Simulation summary

1. zincblende TaC, (110)-oriented surface, 8.4 Å film: LDA work function 4.44 eV; vs observed: TaC (Fm-3m): work function = 3.8 eV
2. CoNi4Al5 in P4/m, (110) surface, 9.1 Å film: PBE work function 4.28 eV
3. MoN in P63/mmc, (10-10) surface, 12.4 Å film: r²SCAN+rVV10 work function 4.90 eV; vs observed: MoN (phase not stated): work function = 5.33 eV (capacitor top electrode material)
4. SnGeBi<sub>4</sub>Se<sub>8</sub> in Cm, two-dimensional crystal, 2 layers: PBE+D3(BJ) (remark: doubtful) work function 5.58 eV